Simulation summary

fluorinated wurtzite ZnO(10-10) (F coverage 11.9 nm⁻²), surface Zn atom (bonded to O and 2 F, and to Cl of the adsorbate; 0.1 Å below the adsorbate-free surface's top heavy atom) beside reacted TaCl5 (split into Cl4Ta (on F, O and Zn) and Cl (on Zn)), coverage 0.75 per nm² by HSE06 ΔSCF on r²SCAN+rVV10 geometries (remark: its lab check passed, but had no case like this; the surface is metastable, as it has a lower form; its calibration, in a metal, may not carry over; other products may be lower) => Zn 2p3/2 core ionization energy (relative to the vacuum level of the surface with no adsorbate, calibrated using one experimental peak) 1029.35 eV